Computed values

crystal	system	method	remark	result
amorphous In-Ga-Zn oxide (In:Ga:Zn = 1:4:1)	In atom (neighbours O at 2.05, 2.07, 2.12, 2.33 and 2.44 Å; nearest metal Zn at 3.07 Å), defect-free, quenched sample 7	HSE06 ΔSCF on r2SCAN geometries	not checked against measurements; a learned potential made the glass	In 3d chemical shift in binding energy, referenced to the average of all In sites in the defect-free film 0.67 eV
non-crystalline In–Ga–Zn oxide with [In]:[Ga]:[Zn] = 2:3:1	Ga atom (with a share of the trapped electrons; neighbours O at 1.88, 1.90 and 1.95 Å; nearest metal In at 2.63 Å; 1.7 Å from the defect) at an O vacancy (charge 0; the missing O was bonded to 1 In, 2 Ga and 1 Zn; nearest metals In at 1.6 Å, Ga at 1.7 Å, Ga at 2.3 Å, Zn at 2.8 Å and Ga at 3.4 Å)	LAK on r2SCAN geometries	such values missed their lab check; a learned potential made the glass	⁷¹Ga C_Q -14.6 MHz; quadrupole asymmetry parameter η 0.39